r2SCAN meta-GGA run on Al-doped Σ17(410)[001] symmetric tilt grain boundary in fcc Cu, most compressed Cu substitutional site, solute coverage 1/0.79 nm⁻² (remark: this method missed its lab check) finished: dopant or impurity segregation energy, bulk Cu substitutional site as zero (negative if trapped) = 0.19 eV